Calculated properties

W (Pm-3n), dissolved Rh
functional: PBEsol on r2SCAN geometries
remark: the same calculation in r2SCAN missed its lab check
equilibrium interstitial diffusion activation energy Q, measured from its lowest-energy site: 7.17 eV

the reaction HN(CH3)2* → N(CH3)2* + H* on Ni/Si-terminated NiSi(010) (axes b < a < c)
functional: rev-vdW-DF2
stretched N-H bond length in the TS geometry (bond breaking): 1.48 Å
absolute value of the transition-state imaginary frequency, frozen slab: 1123 cm-1
q_ads(TS), net Bader charge: -0.65 e
zero-point energy correction to the forward activation energy: -0.21 eV

non-crystalline Ga-Zn oxide of metal composition Ga:Zn = 1:2, Zn atom (bonded to 4 O; 3.81 Å from the defect) at an O vacancy (charge +2; the missing O was bonded to 1 Ga and 2 Zn; nearest metals Zn at 1.7 Å, Ga at 2.6 Å, Zn at 3.1 Å, Zn at 3.2 Å and Ga at 3.3 Å)
functional: LAK on r2SCAN geometries
remark: such values missed their lab check; a learned potential made the glass
⁶⁷Zn quadrupole coupling C_Q (eQV_zz/h): 28.0 MHz

amorphous phase of Zr2Al2O7, reaction Zr-O + NH3 → Zr-NH2 + H-O of one molecule with one Zr-O bond, one Zr–O bond (2.17 Å, chosen for a low saddle-point energy), Zr under attack 7-fold coordinated by O, leaving O shared by 1 Al and 2 Zr at 99° and 138° to the bond
functional: PBE0-D3(BJ) on r2SCAN+rVV10 geometries
remark: a learned potential made the glass
calculated Eg(Γ) before the molecule arrives: 5.81 eV
calculated Γ-point electronic gap of the cell in the initial state (molecule in place, not yet reacted): 5.83 eV